First-principles data

Within MACE-MPA-0 (machine-learned potential), As substituting for Ge (4-fold site) in Sr2AgGa4Ge3 (space group C222) (1 in 9) (remark: doubtful) is found to have an energy of substitution of -0.20 eV. A Pb-for-In substitution (Pb_In) (6-fold site) in In₃Bi₃S₈ (space group R-3m, rhombohedral) (substitution level 1/6) was studied in TM (remark: doubtful: it includes the strain energy of another functional's geometry), where its energy of substitution equals -0.27 eV. A Pb-for-In substitution (Pb_In) in AuCu₃In (space group C2/c, monoclinic) (substitution level 1/6) was studied in r2SCAN+rVV10+SOC (remark: doubtful: it includes the strain energy of another functional's geometry), where its energy of substitution equals 1.15 eV. Within r2SCAN meta-GGA, a Re-for-Zr substitution (Re_Zr) in B1 zirconium nitride (substitution level 1/16) is found to have an energy of substitution of 5.23 eV. Within vdW-DF2, a Pb-for-Ga substitution (Pb_Ga) in K₂LiGaAs₂ (space group Cmce, orthorhombic) (substitution level 1/4) (remark: doubtful: it includes the strain energy of another functional's geometry) is found to have an energy of substitution of 1.12 eV. Si substituting for Sb in La2YSb2 (space group P4/mbm) (1 in 16) was studied in PET-MAD-S 1.6 (machine-learned potential), where its energy of substitution equals 1.19 eV. A Cs-for-K substitution (Cs_K) in pyrochlore potassium niobate (substitution level 1/8) was studied in PET-MAD-S 1.6 (machine-learned potential), where its energy of substitution equals 0.44 eV. As substituting for Te in Ag2In2Se3Te (space group C2) (1 in 4) was studied in optPBE-vdW, where its energy of substitution equals 1.03 eV. A Nb-for-W substitution (Nb_W) in WMo₅Co₇ (space group R3m, rhombohedral) (substitution level 1/4) was studied in r2SCAN meta-GGA (remark: doubtful), where its energy of substitution equals -0.52 eV. Within PET-MAD-S 1.6 (machine-learned potential), a Zn-for-Sn substitution (Zn_Sn) in Zr₅SnGe₂ (space group Fmmm, orthorhombic) (substitution level 1/4) is found to have an energy of substitution of 1.71 eV. Within r2SCAN meta-GGA, a Fe-for-Pd substitution (Fe_Pd) (13-fold site) in Pd₆Sn₂Te (space group P-62m, hexagonal) (substitution level 1/18) (remark: doubtful) is found to have an energy of substitution of 1.52 eV. Within WC, In substituting for Sn (next to 4 S and 2 Te) in Sn3PtS6Te2 (space group Cm) (1 in 12) (remark: doubtful: it includes the strain energy of another functional's geometry) is found to have an energy of substitution of 0.04 eV. Cd substituting for In (site 2 of 7) in In7GaSe6S2 (space group P3m1) (1 in 21) was studied in r2SCAN+D3(BJ), where its energy of substitution equals 0.97 eV. A Rh-for-Ag substitution (Rh_Ag) in chalcopyrite silver indium telluride (substitution level 1/10) was studied in r2SCAN+D3(BJ), where its energy of substitution equals 1.26 eV. A S-for-P substitution (S_P) in B₂NP (space group Pmc2₁, orthorhombic) (substitution level 1/16) was studied in DFT-LDA (remark: doubtful: it includes the strain energy of another functional's geometry), where its energy of substitution equals 1.24 eV. A Fe-for-Ni substitution (Fe_Ni) in MgNiO₂ (space group Pmmm, orthorhombic) (substitution level 1/8) was studied in DFT (PBEsol), where its energy of substitution equals -0.18 eV. Within HSE06 hybrid DFT, a Cu-for-Ni substitution (Cu_Ni) in Sc₃Ni₂Ga (space group P4/mmm, tetragonal) (substitution level 1/8) is found to have an energy of substitution of 0.37 eV. A Cd-for-Hg substitution (Cd_Hg) in Ag₂HgGeTe₄ (space group I-4, tetragonal) (substitution level 1/4) was studied in r2SCAN+D3(BJ), where its energy of substitution equals -0.66 eV. A Te-for-Sb substitution (Te_Sb) in Ca₃InNSb₂ (space group Immm, orthorhombic) (substitution level 1/10) was studied in r2SCAN+SOC (remark: doubtful: it includes the strain energy of another functional's geometry), where its energy of substitution equals -1.28 eV. Within PET-MAD-S 1.6 (machine-learned potential), an Y-for-Pt substitution (Y_Pt) in Cr3Si-type Nb₃Pt (substitution level 1/8) is found to have an energy of substitution of 3.51 eV. Li substituting for Se (site 1 of 2) in gamma-InSe (space group R3m) (1 in 14) was studied in DFT-LDA (remark: doubtful: it includes the strain energy of another functional's geometry), where its energy of substitution equals 1.15 eV. Within HSE06 hybrid DFT, a Ta-for-vanadium substitution (Ta_V) in HfTiV₂Ge₂ (space group I4mm, tetragonal) (substitution level 1/10) (remark: doubtful: it includes the strain energy of another functional's geometry) is found to have an energy of substitution of 0.17 eV. A Ta-for-Ti substitution (Ta_Ti) in Ti₂CoPd (space group P4/mmm, tetragonal) (substitution level 1/16) was studied in SevenNet-l3i5 (machine-learned potential), where its energy of substitution equals 0.44 eV. Mo substituting for Mn in ZrMnGe2 (space group P4/nmm) (1 in 8) was studied in DFT-LDA (remark: doubtful: it includes the strain energy of another functional's geometry), where its energy of substitution equals 1.25 eV.